Computed values

orthorhombic MoSTe in Pnma, no. 62, point defect P_S, 1 in 8; LDA (remark: doubtful); net μ_spin per cell 0.196 μB; largest atomic spin magnetic moment 0.028 μB
MoRhCo2 in P3m1; r²SCAN; volume per atom 13.0 A^3/atom
trigonal Mg2ScPd2 in P-3m1, no. 164, (10-10)-oriented surface, 11.7 Å film; PET-OMAD-S (machine-learned potential); E_surf 1.33 J/m^2
Sr2AgGeSi2 in Fmmm, C substituting for Si, 1 in 8; PET-OMAD-S (machine-learned potential); energy of substitution 2.42 eV
MgYCo3Cu in R3m; r²SCAN; density ρ 6.683 g cm⁻³; average nearest-neighbor distance 2.595 angstrom; cell length a 4.886 angstrom; length of lattice vector c 12.75 angstrom; average distance from Cu to its 6 nearest neighbors 2.550 angstrom; average distance from Co to its 6 nearest neighbors 2.479 angstrom
Fe12PtPd3 in Im-3m, neutral Fe vacancy, 32-atom cell, from the pure elements; r²SCAN; E_form 1.28 eV
orthorhombic Ba2SnBi2 in Immm, no. 71, (001)-oriented surface, 10.2 Å film; PBEsol; electronic DOS in a window of about ±0.2 eV centered on the Fermi energy 0.531 states/eV per atom
D024 TiPd3 in P6_3/mmc, no. 194, point defect Li_Pd (site 2 of 2), 1 in 36; r²SCAN; energy of substitution 0.74 eV
tetragonal Sc2TiMnSi2 in P-4m2, no. 115; PBEsol; electronic DOS in a window of about ±0.4 eV centered on the Fermi energy 0.841 states/eV per atom; spin polarization ratio near the Fermi energy -4.47 %; largest atomic spin magnetic moment 1.375 μB
Co3Ni5 in Cmmm; r²SCAN; bulk elastic modulus 219 GPa
Ti2NbRu3, (110) film, about 9 Å thick ({110} on the underlying cubic axes), with Ir for the outermost Ru; HISS; work function Φ 4.78 eV
tetragonal MgTl2SiTe4 in I-42m, no. 121, point defect V_Si^{0}, 32-atom cell; WC; theoretical width of the largest electronic gap close to E_F 0.379 eV; theoretical electronic gap between occupied and empty levels 0.379 eV
triclinic InAl9Sb10 in P1, no. 1, point defect Ti_Al (site 9 of 9), 1 in 18; PBEsol; net μ_spin per cell 1 μB; largest atomic spin magnetic moment 0.823 μB
monoclinic AuCu7Sn8 in P2/m, no. 10, point defect Bi_Sn (site 3 of 3), 1 in 16; SOGGA (remark: doubtful: it includes the strain energy of another functional's geometry); energy of substitution 0.46 eV
monoclinic VMoO5 (vanadyl molybdate) in Cm, no. 8, (010)-oriented surface, 9.3 Å film; BLYP (remark: doubtful: it includes the strain energy of another functional's geometry); E_surf 0.55 J/m^2
IrSbTe in P213, (001) surface, 12.8 Å film; vdW-DF-cx; theoretical E_g 0.33 eV
tetragonal ScAl2Si in I-4m2, no. 119, point defect V_Sc^{0}, 36-atom cell; r²SCAN; mean radial shift ⟨Δr⟩ of the defect's first neighbours (negative if inward) -0.100 angstrom; greatest distance moved by any host atom 0.387 angstrom
Na2BaSiSe4 in I-42m, (100) surface, 11.1 Å film; PBEsol; ionization energy 5.67 eV
rhombohedral CuAl4 in R-3m, no. 166, (10-11)-oriented surface, 4.9 Å film; r²SCAN; average nearest-neighbor distance 2.474 angstrom; film thickness measured between the outermost atomic centers 2.914 angstrom; minimum interatomic distance 2.416 angstrom
ScIn2N3 in Immm, (010) surface, 11.6 Å film; PBEsol; ionization energy 4.22 eV
GdSI, point defect Bi_S in a sheet, 1 in 12; HSE06 (remark: doubtful); ionization energy 6.17 eV
α-tungsten(VI) oxide in P4/nmm, no. 129, point defect Li_W, 1 in 8; PBEsol (remark: doubtful: the cell isn't fully relaxed); energy of substitution 12.18 eV
tetragonal LaZr8 in I4/mmm, no. 139; HSE06 (remark: doubtful: it includes the strain energy of another functional's geometry); formation energy 0.15 eV per atom
rhombohedral RuAgF6 in R-3, no. 148; TASK; largest atomic spin magnetic moment 2.211 μB